DFT results

| crystal | space group | system | theory | density of states within about 0.2 eV of the Fermi energy [states/eV per atom] |
|---|---|---|---|---|
| trigonal Mo<sub>2</sub>Zn(10-10) surface | No. 164 | 11.5 Å film | HSE06 | 0.550 |